DFT results

The (112̄0) face of ordered ZnSe₀.₂Te₀.₈ (R3m, No. 160) (thickness t = 6.4 Å) was studied in WC (remark: doubtful: it includes the strain energy of another functional's geometry), where its surface energy σ equals 0.4 J m⁻².
The (110) face of ordered W₀.₅Mo₀.₅N (Pmm2, No. 25) (thickness t = 7.0 Å) was studied in PBEsol, where its surface energy σ equals 2.0 J m⁻².
Within PBE, the (010) face of MoP₄ (molybdenum tetraphosphide) (C2/c, No. 15) (thickness t = 11.1 Å) (remark: doubtful: it includes the strain energy of another functional's geometry) is found to have a surface energy σ of 2.0 J m⁻².
The (101̄0) face of MoC (molybdenum monocarbide) (P6₃/mmc, No. 194) (thickness t = 5.0 Å) was studied in PBEsol, where its surface energy σ equals 2.6 J m⁻².
The (110) face of Sc₂ZnPb (P4/mmm, No. 123) (thickness t = 7.4 Å) was studied in PBEsol, where its surface energy σ equals 1.0 J m⁻².
Within MACE-MPA-0 (machine-learned potential), the (11-20) surface of InGaZnO4 (R3m) (4.9 Å film) is found to have a surface energy σ of 1.1 J m⁻².
The (100) face of CuAl₆ (C2/m, No. 12) (thickness t = 4.4 Å) was studied in EAM (force field), where its surface energy σ equals 1.1 J m⁻².
Within PET-OMat-S (machine-learned potential), the (001) face of NaCl-type hafnium monocarbide (thickness t = 11.6 Å) is found to have a surface energy σ of 1.7 J m⁻². As measured, HfC (phase not stated) has a mean surface energy of 2.13 J/m² (1723 K, multiphase equilibrium).
The (110) face of fcc copper (thickness t = 6.3 Å) was studied in revPBE, where its surface energy σ equals 1.8 J m⁻². As measured, Cu (Fm-3m) has a mean surface energy of 1.67 J/m² (near melting point).
Within PET-OMat-S (machine-learned potential), the (010) face of ordered Ga₀.₇₅Al₀.₂₅P₀.₂₅As₀.₇₅ (Cm, No. 8) (thickness t = 7.9 Å) is found to have a surface energy σ of 0.6 J m⁻².
Within r2SCAN, the (112̄0) face of AlTaCSi (R3m, No. 160) (thickness t = 9.2 Å) (remark: doubtful: it includes the strain energy of another functional's geometry) is found to have a surface energy σ of 1.9 J m⁻².
The (110) face of CsCl-type nickel monoaluminide (thickness t = 12.1 Å) was studied in PBE (remark: doubtful: it includes the strain energy of another functional's geometry), where its surface energy σ equals 1.5 J m⁻².
The (110) face of Fe₂RhCo (Fm3̄m, No. 225) (thickness t = 4.1 Å) was studied in MACE-MPA-0 (machine-learned potential), where its surface energy σ equals 2.0 J m⁻².
The (112̄0) face of Nb₂CN (P6̄m2, No. 187) (thickness t = 7.4 Å) was studied in PBEsol, where its surface energy σ equals 3.0 J m⁻².
Within PBEsol, the (112̄0) face of CoNiSi₄ (R3̄m, No. 166) (thickness t = 7.5 Å) is found to have a surface energy σ of 1.8 J m⁻².
The (001) face of theta-aluminum oxide (thickness t = 16.5 Å) was studied in MACE-MPA-0 (machine-learned potential), where its surface energy σ equals 1.4 J m⁻². When Al2O3 (phase not stated) is measured, the mean surface energy is 0.905 J/m² (face).